Calculated properties

When hexagonal Zn6TaZr2 [#191] is calculated with r²SCAN, the total DOS at the Fermi energy calculated with SOC is 0.68 per eV per atom and the spin-orbit-corrected cohesive energy E_coh is 3.27 eV atom⁻¹. When hexagonal GaNi7 [#187] is calculated with r²SCAN, the total magnetic moment per atom is 0.51 Bohr magnetons per atom. When tetragonal Ir4WTi5 [#123] is calculated with r²SCAN, the Drude plasma frequency is 4.43 eV, the Fermi velocity vF (rms) is 3.69 ×10⁵ m/s, the resistivity–mean free path product (ρλ) is 9.77 ×10⁻¹⁶ Ω m², the smallest intraband plasma frequency is 2.09 eV, the highest plasma frequency ωp in any direction is 5.22 eV and the product of bulk resistivity and mean free path (ρ0λ) along the optimal axis is 7.06 ×10⁻¹⁶ Ω m². We ran r²SCAN on orthorhombic Zn2AgMg [#59] (remark: metallic, and in good metals electrons carry most of the heat) and found that its B/G is 2.46, its longitudinal wave velocity is 4.21 km s⁻¹, its transverse speed of sound is 2.16 km s⁻¹, its average sound speed v_avg is 2.42 km s⁻¹, its Debye temperature is 286 K and its κL,min is 0.75 W/(m·K). We ran r²SCAN+rVV10 on monoclinic Ba3O2At2 [#12] and found that its volume per atom is 33.5 Å³/atom. When rhombohedral MgCuF6 [#148] is calculated with r²SCAN shifted to the HSE06 gap, the static index of refraction (electronic only) is 2.06, the high-frequency dielectric constant is 4.24, the optical constant n at 589 nm is 2.84, the long-wavelength birefringence is 0.480, the birefringence Δn at 589 nm is 1.712 and the energy at which direct absorption first reaches 1 per micrometre is 1.95 eV. When cubic SnFeMnTi [#216] is calculated with r²SCAN, the calculated VBM–CBM gap is 0.00 eV. We ran r²SCAN on monoclinic Cr2PdNa3S6 [#12] and found that its effective hole mass parallel to a is 1.1 m0, its m*h,b is 1.3 m0 and its hole effective mass perpendicular to the ab plane is 12 m0. We ran r²SCAN on Ca2Au7Al3 [P2/m] and found that its interband ε2 at 3 eV is 7.1 and its interband ε2 at 5 eV is 5.6. We ran r²SCAN on trigonal CuLiCs2F6 [#164] and found that its volume per atom is 16.7 Å³/atom. We ran r²SCAN on cubic OsZr6Cl15 [#229] and found that its mean Zr spin moment together with the spin it induces in its surroundings is 0.15 Bohr magnetons. When monoclinic SnMnPb2Cl8 [#10] is calculated with r²SCAN+U+rVV10, the volume per atom is 28.6 Å³/atom. When monoclinic Sn2Pd3Mg [#12] is calculated with r²SCAN, the total DOS at the Fermi energy calculated with SOC is 0.28 per eV per atom. We ran r²SCAN+rVV10 on CdZn4Te4S [Imm2] and found that its rigidity modulus is 23.6 GPa, its Young's modulus is 61.7 GPa, its Poisson's ratio (μ) is 0.31, its volumetric mass density is 5.56 g/cm³, its hydrostatic bulk modulus is 54.2 GPa and its A^U is 0.78. When monoclinic Cu5(NH3)4(CN)6 [#14] is calculated with r²SCAN+rVV10, the formation energy per atom is -0.03 eV atom⁻¹. We ran r²SCAN on orthorhombic ZnMgSr3 [#63] and found that its elastic stiffness constant C11 is 38.3 GPa, its elastic stiffness constant C12 is 12.4 GPa, its elastic stiffness constant C13 is 7.0 GPa, its elastic stiffness constant C22 is 30.8 GPa, its elastic stiffness constant C23 is 12.3 GPa and its elastic stiffness constant C33 is 38.3 GPa.